First-principles data

crystal, symmetry, case, method, result
PtVNb6, I4/mmm, -, HSE06, theoretical energy band gap 0.00 eV
Ti5Si4, P41212, "arsenic incorporated on the silicon sublattice (As_Si) (site 2 of 2), substituted fraction x = 1/16", r2SCAN, unit-cell edge length a 6.689 Å; cell length c 12.17 Å; average distance from the impurity site to the 9 nearest atoms 2.664 Å; relative change in mean atomic volume 0.211 %